Calculated properties

* aqueous [CrF2(OH)2(H2O)2]⁻, octahedral, quartet: ωB97M-V/SMD//B3LYP-D4 with no outer waters E(HOMO) -9.042 eV, ε_LUMO (orbital may be diffuse) 0.734 eV, solvation free energy (continuum model) -383.1 kJ mol⁻¹, dipole moment relative to the centre of mass 8.53 D
* [PbF(H2O)3]+ (solvent: water), distorted seesaw, singlet: ωB97M-V/SMD//B3LYP-D4 with no outer waters E(HOMO) -10.838 eV, ε_LUMO (orbital may be diffuse) 0.605 eV, solvation free energy (continuum model) -401.4 kJ mol⁻¹, dipole moment relative to the centre of mass 12.30 D
* aqueous [Ti(C8H5O4)(OH)3(H2O)2], distorted octahedral, singlet, ligand bound by 1 carboxyl O, protonated at carboxyl O; ligand, in any protonation state: phthalate: ωB97M-V/SMD//B3LYP-D4 with no outer waters E(HOMO) -9.712 eV, ε_LUMO (orbital may be diffuse) 0.279 eV, solvation free energy (continuum model) -179.1 kJ mol⁻¹, dipole moment μ 15.41 D
* [In(C2H3N)(H2O)5]³⁺ in aqueous solution, octahedral, singlet, ligand bound by 1 N; ligand, in any protonation state: acetonitrile: ωB97M-V/SMD//B3LYP-D4 with no outer waters E(HOMO) -12.998 eV, ε_LUMO (orbital may be diffuse) -0.157 eV, solvation free energy (continuum model) -1814.5 kJ mol⁻¹, dipole moment relative to the centre of mass 6.35 D
* aqueous-phase [Ag(NH3)(OH)], linear, singlet: ωB97M-V/SMD//B3LYP-D4 with no outer waters E(HOMO) -9.308 eV, ε_LUMO (orbital may be diffuse) 0.788 eV, solvation free energy (continuum model) -103.2 kJ mol⁻¹, dipole moment μ 11.16 D
* aqueous-phase [B(H2PO4)(OH)2], trigonal planar, singlet, ligand bound by 1 phosphoryl O, protonated at phosphoryl O ×2; ligand, in any protonation state: phosphate: ωB97M-V/SMD//B3LYP-D4 with no outer waters E(HOMO) -11.599 eV, ε_LUMO (orbital may be diffuse) 0.562 eV, solvation free energy (continuum model) -84.7 kJ mol⁻¹, dipole moment μ 8.04 D
* [TiO(OH)3]- in aqueous media, tetrahedral, singlet: ωB97M-V/SMD//B3LYP-D4 with no outer waters E(HOMO) -10.470 eV, ε_LUMO (orbital may be diffuse) 0.800 eV, solvation free energy (continuum model) -296.0 kJ mol⁻¹, dipole moment relative to the centre of mass 0.52 D
* [ZrCl(OH)(H2O)6]²⁺ in aqueous solution, dodecahedral, singlet: ωB97M-V/SMD//B3LYP-D4 with no outer waters E(HOMO) -10.751 eV, ε_LUMO (orbital may be diffuse) 0.313 eV, solvation free energy (continuum model) -993.6 kJ mol⁻¹, dipole moment relative to the centre of mass 17.23 D
* [Cu(NH3)4]+ (solvent: water), tetrahedral, singlet: ωB97M-V/SMD//B3LYP-D4 with no outer waters E(HOMO) -7.774 eV, ε_LUMO (orbital may be diffuse) 0.833 eV, solvation free energy (continuum model) -204.4 kJ mol⁻¹, dipole moment relative to the centre of mass 0.02 D
* aqueous [In(C6H5O2)(H2O)5]²⁺, octahedral, singlet, ligand bound by 1 phenolic O, protonated at phenolic O; ligand, in any protonation state: catecholate: ωB97M-V/SMD//B3LYP-D4 with no outer waters E(HOMO) -8.214 eV, ε_LUMO (orbital may be diffuse) -0.029 eV, solvation free energy (continuum model) -953.4 kJ mol⁻¹, dipole moment relative to the centre of mass 18.96 D
* [Fe(C2H8N2)(OH)(H2O)3]²⁺ in aqueous solution, octahedral, sextet, ligand bound by 2 amine N; ligand, in any protonation state: ethylenediamine: ωB97M-V/SMD//B3LYP-D4 with no outer waters E(HOMO) -10.542 eV, ε_LUMO (orbital may be diffuse) -1.100 eV, solvation free energy (continuum model) -887.9 kJ mol⁻¹, dipole moment relative to the centre of mass 7.24 D
* aqueous [Zn(NO3)(H2O)5]⁺, octahedral, singlet, ligand bound by 1 O; ligand, in any protonation state: nitrate: ωB97M-V/SMD//B3LYP-D4 with no outer waters E(HOMO) -10.502 eV, ε_LUMO (orbital may be diffuse) 0.405 eV, solvation free energy (continuum model) -420.9 kJ mol⁻¹, dipole moment relative to the centre of mass 19.64 D
* aqueous [Ga(C3H3NS)(H2O)5]³⁺, octahedral, singlet, ligand bound by 1 ring N; ligand, in any protonation state: thiazole: ωB97M-V/SMD//B3LYP-D4 with no outer waters E(HOMO) -10.218 eV, ε_LUMO (orbital may be diffuse) 0.122 eV, solvation free energy (continuum model) -1822.2 kJ mol⁻¹, dipole moment relative to the centre of mass 16.72 D
* [Ce(C2O4)(H2O)6]+ (solvent: water), dodecahedral, doublet, ligand bound by 2 carboxyl O; ligand, in any protonation state: oxalate: ωB97M-V/SMD//B3LYP-D4 with no outer waters E(HOMO) -8.878 eV, ε_LUMO (orbital may be diffuse) 0.304 eV, solvation free energy (continuum model) -680.7 kJ mol⁻¹, dipole moment relative to the centre of mass 34.64 D
* aqueous [Ni(C3H10N2)(H2O)4]²⁺, octahedral, triplet, ligand bound by 2 amine N; ligand, in any protonation state: 1,3-diaminopropane: ωB97M-V/SMD//B3LYP-D4 with no outer waters E(HOMO) -9.473 eV, ε_LUMO (orbital may be diffuse) 0.494 eV, solvation free energy (continuum model) -838.3 kJ mol⁻¹, dipole moment relative to the centre of mass 4.74 D
* NH3 dissolved in water, singlet: ωB97M-V/SMD//B3LYP-D4 with no outer waters E(HOMO) -10.225 eV, ε_LUMO (orbital may be diffuse) 1.528 eV, solvation free energy (continuum model) -13.8 kJ mol⁻¹, dipole moment μ 2.06 D